First-principles data

[transition-state theory on r2SCAN+rVV10] bare W(110), MoF6 adsorbed on a full inhibitor layer of bis(dimethylamino)dimethylsilane (bound by SiMe2(NMe2)2 → SiC4H12N* + C2H6N*; 1.3 per nm²), 1.48 nm² cell, gas at 10 Pa (remark: not checked against measurements; with estimated vibrations): log10 of the equilibrium fractional coverage by the intact molecule, ignoring reactions (400 °C) = 0.0
[rev-vdW-DF2] the reaction TiCl4* + Al* → TiCl3* + AlCl* on Al-terminated γ-TiAl(110) (remark: the saddle is only one stage's, and another may be higher; DFT didn't follow the whole path): Ti-Cl distance in the transition state (breaking bond) = 2.46 Å, Cl-Al distance in the transition state (forming bond) = 2.89 Å, magnitude of the transition state's imaginary frequency (rigid slab) = 48 cm-1, net Bader charge on the adsorbate in the transition state = -2.09 e, zero-point correction to the forward barrier = -0.01 eV
[transition-state theory on r2SCAN+rVV10 (no better than guessing on published processes)] bare Ru(0001) vs. hydroxylated m-ZrO2(-111), σ(μ-OH) = 4.5 nm⁻², initial uptake of tricarbonyl(trimethylenemethane)ruthenium after the inhibitor acetylacetone (enol) (100 Pa; a full layer wherever it stays), precursor at 10 Pa (remark: this method missed its lab check on sticking probabilities; first steps on ideal surfaces, not a film's selectivity; this approach missed its lab check on selectivity; uptake on Ru(0001) is rough; uptake on ZrO2 may be too low): log10 of the uptake rate on Ru(0001) over that on ZrO2 (150 °C) = 32.3, log10 of the uptake rate on Ru(0001) over that on ZrO2 (250 °C) = 26.0, log10 of the uptake rate on Ru(0001) over that on ZrO2 (350 °C) = 21.8
[PBEsol on r2SCAN+rVV10 geometries] free-standing rhombohedral (R3) HfO2(111) slab with 5 cation layers, indexed on a 5.1 × 5.1 × 5.1 Å cell, bare, faces named by its polarization as cut (remark: not checked against measurements; the film left that phase as it relaxed, and what it became depends on the search): excess energy per surface area (mean of both faces, relative to the crystal) = 0.955 J/m², energy relative to the bulk monoclinic (P21/c) phase = 455.2 meV per cation, vacuum level at the polarization's positive face minus that at its negative face = -2.05 eV
[hybrid DFT (HSE06)] amorphous SiO2 with an amorphous Y2O3 overlayer, Y atom (bonded to 6 O at 2.17 to 2.42 Å; 5.1 Å into the amorphous Y2O3 from the interface) in a stack (remark: one small model of the interface): intrinsic-atomic-orbital (IAO) charge of Y (ground state) = 1.23 e
[rev-vdW-DF2] elementary step *ZnCl → *Zn + *Cl on Co(0001) (remark: this method missed its lab check; no saddle was found on the path): energy of the proposed path's top above the adsorbed reactant = 0.13 eV
[transition-state theory on HSE06-D3(BJ)//r2SCAN+rVV10] hydroxylated (101) surface of α-cristobalite SiO2, 4.9 OH nm⁻², all single silanols, reaction O-H* + VO(OiPr)3 → O-VO(OiPr)2* + iPrOH (first ligand exchange), 1.63 nm² cell (remark: r2SCAN+rVV10 missed its lab check on barriers): log10 of the rate constant of crossing the barrier in s⁻¹ (from the adsorbed state, 100 °C) = 2.2, log10 of the rate constant of crossing the barrier in s⁻¹ (from the adsorbed state, 200 °C) = 4.3, log10 of the rate constant of crossing the barrier in s⁻¹ (from the adsorbed state, 300 °C) = 5.7, log10 of the rate constant of crossing the barrier in s⁻¹ (from the adsorbed state, 400 °C) = 6.6
[HSE06 on r2SCAN geometries] a-InGaZnO4, O atom (neighbours Ga at 1.84 Å (which has 4 O), Zn at 2.03 Å (4 O), Ga at 2.11 Å (6 O), Zn at 2.26 Å (5 O); 2.31 Å from the defect) at interstitial H (charge 0; as H on metal; nearest metals Zn at 1.8 Å, Ga at 2.5 Å, Ga at 2.6 Å, Ga at 2.8 Å and Zn at 2.9 Å) (remark: a learned potential made the glass; the structure isn't a minimum in HSE06; this form is never the stable one in HSE06): isotropic ¹⁷O hyperfine coupling = -31.4 MHz, principal ¹⁷O hyperfine value (smallest in size) = -9.4 MHz, principal ¹⁷O hyperfine value (middle in size) = -9.6 MHz, principal ¹⁷O hyperfine value (largest in size) = -75.2 MHz
[r2SCAN+rVV10] antipolar orthorhombic (Pbca) Hf0.5Zr0.5O2 with Al on 6.25% of the cation sites, Si on 3.12% of the cation sites and compensating vacancies on 1.56% of the O sites, stress-free, one quasi-random Zr15Hf14Al2SiO63 cell (remark: not checked against measurements; the polar phase is strongly distorted): energy relative to the polar Pca21 phase = 9.2 meV per formula unit
[rev-vdW-DF2//r2SCAN+rVV10] otherwise hydrogen-covered silicon (001)-(2×1) surface with SB steps in the rebonded configuration, reaction Si2H6(g) → SiH3* + SiH3* (dissociative adsorption) at the two atoms of the upper terrace's last dimer (bare Si and bare Si), 4.73 nm² cell (remark: not checked against measurements): adsorption energy before reaction (negative if bound) = -0.35 eV, reaction energy (from the separated reactants to the product) = -2.38 eV
[hybrid DFT (HSE06)] interstitial O in amorphous In-Ga oxide (In:Ga = 3:1), mean over sites (remark: a learned potential made the glass; not checked against measurements, and a related check on crystals missed; the RPA puts such levels lower in energy): transition level below conduction band (0/-2) = 0.61 eV
[B3LYP-D4/C-PCM] second transition state for Ga–P bond cleavage in GaCl2(H2O)-PH2 (GaP cluster model) by H3PO4 in aqueous solution, 3 further explicit waters, etchant at 1 mol/L, a path on which the metal first binds the new group; at this point: 2 H transfers: Ga-P distance (bond to the leaving group) = 2.352 Å, magnitude of the imaginary frequency = 1112 cm-1
[r2SCAN + Boltzmann transport with a constant mean free path] Nb4N5 in I4/m, r2SCAN structure (remark: this method missed its lab check; so anisotropic that a polycrystal's value can lie far from the mean): ordinary weak-field Hall coefficient at 295 K (negative if electron-like) (field along a) = -2.41 ×10⁻¹⁰ m³/C, ordinary weak-field Hall coefficient at 295 K (negative if electron-like) (field along c) = -11.5 ×10⁻¹⁰ m³/C, ordinary weak-field Hall coefficient at 295 K (negative if electron-like) (averaged over directions) = -5.43 ×10⁻¹⁰ m³/C
[LAK on r2SCAN geometries] amorphous In-Ga-Zn oxide (In:Ga:Zn = 3:2:1), Ga atom (neighbours O at 1.80, 1.83 and 1.90 Å; nearest metal In at 2.95 Å; 2.37 Å from the defect) with the most spin in its sphere at an O vacancy (charge +1; the missing O was bonded to 1 In, 1 Ga and 1 Zn; nearest metals Zn at 2.1 Å, In at 2.4 Å, Ga at 2.4 Å, Ga at 2.6 Å and Zn at 3.2 Å) (remark: a learned potential made the glass; this form is never the stable one in HSE06): net s spin on the atom (in its PAW sphere) = 0.066 electrons, net p spin on the atom (in its PAW sphere) = 0.091 electrons, net d spin on the atom (in its PAW sphere) = 0.013 electrons
[scalar-relativistic Hartree-Fock] an isolated pair of neutral Ca and Ba atoms, lowest electronic state found, head-on collision, by centre-of-mass energy (remark: not checked against measurements; the basis may hold a barely bound electron too tightly): distance of closest approach (at 1000 eV) = 0.612 Å
[LDA on r2SCAN+rVV10 geometries] unsupported 8-cation-layer Hf0.5Zr0.5O2 (-101) slab cleaved from the monoclinic P21/c phase, Hf and Zr in alternate planes, with 2 H2O taken up on each face per 35 Å² cell (remark: not checked against measurements): energy relative to the bulk monoclinic (P21/c) phase and free H2O at 0 K = -10.3 meV per cation